zinc-blende CdTe in F-43m, Mo on Cd's site, net spin 2 μB at charge +2 and 3 μB at charge +1
functional: HISS
remark: such values missed their lab check
free-to-bound emission linewidth at 0 K (electron capture in charge state +2): 0.13 eV

3C-SiC in F-43m, Au_Si center, total magnetization (μB): 2 for q = +1, 3 for q = 0
functional: DD-r2SCAN
remark: such values missed their lab check
free-to-bound emission linewidth at 0 K (electron capture in charge state +1): 0.33 eV
full width at half maximum of the emission band at 0 K for hole capture at charge 0: 0.31 eV